{"compound": "W at the Σ3 (111)[1-10] symmetric tilt grain boundary in bcc Mo", "system": "substituting for Mo, 1.45 solute atoms per nm²", "method": "LAK + Landauer transport", "remark": "the same calculation in r2SCAN missed its lab check on pure metals' clean boundaries; the solute hardly binds there; the solute's site lies off the boundary plane; may not be converged", "solute contribution to the specific grain boundary resistance [fΩ m²]": 0.008, "specific resistance [fΩ m²]": 0.815, "mean electron reflection probability [%]": 48.6, "specific Landauer conductance (per unit area) [×10¹⁵ S/m²]": 0.5966}
{"compound": "SiHI* → SiI* + H* on the Si-terminated (10-11) surface of hexagonal MoSi2", "method": "harmonic transition-state theory on r2SCAN+rVV10//rev-vdW-DF2", "remark": "the same calculation in rev-vdW-DF2 missed its lab check on barriers; no saddle was found on the path", "log10 of the reverse rate coefficient in s⁻¹ per surface site at 300 °C, for unit coverages of the reacting species": 7.7}
{"compound": "amorphous In-Ga-Zn oxide (In:Ga:Zn = 1:4:1)", "system": "In atom (with a share of the trapped electrons; neighbours O at 2.13, 2.18, 2.20 and 2.26 Å; nearest metal Ga at 2.65 Å; 4.54 Å from the defect) at interstitial H (charge -1; as a hydroxyl; nearest metals Ga at 2.4 Å, In at 2.4 Å, Ga at 2.6 Å, Ga at 2.7 Å and Ga at 3.3 Å)", "method": "r2SCAN ΔSCF", "remark": "not checked against measurements; a learned potential made the glass; metals trap two of the electrons, and in HSE06 such forms are almost never as stable as charge +1; includes a lasting rearrangement of the glass; without the cell's charged background, about 0.2 eV higher per unit of positive charge", "core-electron binding energy shift ΔCEBE of In 3d from the In mean in the defect-free film [eV]": -0.58}
{"compound": "PH2(ads) → PH(ads) + H(ads) on CoSi(100) with mixed Co/Si termination", "method": "RPBE//rev-vdW-DF2", "remark": "not checked against measurements", "reaction energy for separately adsorbed reactants and products [eV]": 0.02}
{"compound": "polar Pca2₁ HfO2 containing Ba on 3.12% of cation sites together with compensating O-site vacancies on 1.56% of O sites", "system": "in-plane cell vectors of the polar phase's (111) plane scaled by -2% biaxial strain, own orientation of lowest energy, one special quasi-random Hf31BaO63 cell", "method": "r2SCAN+rVV10", "mean q_B(Ba) [e]": 1.52, "mean q_B(Hf) [e]": 2.72, "mean q_B(O) [e]": -1.36}
{"compound": "IrF5 adsorbed on Al/Ir-terminated IrAl(110)", "method": "detailed balance with unit sticking on rev-vdW-DF2", "remark": "this method missed its lab check on binding energies; some starts fell apart, so it may be short-lived", "lg(k_des/s⁻¹) at T = 200 °C": -43.8, "lg(k_des/s⁻¹) at T = 300 °C": -32.8, "lg(k_des/s⁻¹) at T = 400 °C": -25.2}
{"compound": "CCHCHCHC(C)CHC* dissociation to CCHC(C)CHCHCC* + H* on O/Ru(0001) with 3.9 O atoms/nm²", "system": "1.02 nm² of surface per periodic cell", "method": "rev-vdW-DF2", "carbon-hydrogen distance in the activated complex (bond being broken) [Å]": 1.65, "ν_imag of the transition state (magnitude, slab frozen) [1/cm]": 1029, "Q_ads^TS (Bader, net) [e]": -1.38, "ΔE_ZPE‡ for the forward reaction [eV]": -0.22}
{"compound": "rutile TiO2 with 1 Ti replaced by Si in a supercell of 8 formula units", "system": "coherent (110) epilayer on RuO2, space group P1, axes referred to the ideal rutile cell, a ≤ b", "method": "LDA", "remark": "the same calculation in r2SCAN+rVV10 missed its lab check; for one orientation of the dopants; the cell is polar, so this may be a frozen ferroelectric's response; r2SCAN+rVV10 missed a lab check of how strain shifts anatase's soft mode; undoped rutile TiO2 comes out much too soft", "ω_soft (E ∥ a) [1/cm]": 65, "polar soft-mode frequency ω_SM along b [1/cm]": 22, "soft phonon frequency for polarization along c [1/cm]": 22, "fraction of the a-axis ionic permittivity due to the soft mode": 0.18, "soft-mode dielectric strength normalised to the sum over all polar phonons (E ∥ b)": 0.29, "soft-mode fraction of the ionic dielectric tensor component ε_ion,cc": 0.10}